First-principles data

## HfTiSi2S8 (space group I-4m2), -2.25% uniaxial strain along [100]
PBE0 results
calculated band gap: 2.57 eV

## tetragonal ZrHf₂Ru (space group #99), on the lattice of ZrTa2Ru
r2SCAN results
density of states within about 0.2 eV of the Fermi level: 0.942 states/eV per atom
mean Fermi velocity: 4.074 10⁵ m/s
Drude plasma energy (mean over directions): 5.209 eV
Drude plasma energy (in the basal plane): 5.567 eV
Drude plasma energy (along c): 4.404 eV
resistivity times mean free path, ρλ (mean over directions): 8.461 10⁻¹⁶ Ω m²

## CoBi2O6 (space group P-31m), +2.4% uniaxial strain along [0001]
r2SCAN results
remark: without LO-TO splitting
highest zone-center phonon frequency: 510 cm-1

## tetragonal BeNaAgSiSe₄ (space group #82)
PET-OMat-S (machine-learned potential) results
shear modulus (Hill average): 13.09 GPa
Young's modulus (Hill average): 35.71 GPa
elastic constant C11: 72.02 GPa
elastic constant C12: 37.29 GPa
elastic constant C13: 37.59 GPa
elastic constant C33: 43.72 GPa